Simulation summary

Task: estimate the PBEsol result for Ga substituting for Pt in L12 Pt3Ag (Pm-3m) (3.7% Ga).
Answer: density of states within about 0.4 eV of the Fermi level 0.805 states/eV per atom

Task: estimate the MS1 result for Co substituting for Fe in FeAl3Si2 (I4cm) (1 in 4).
Answer: density of states within about 0.4 eV of the Fermi level 0.231 states/eV per atom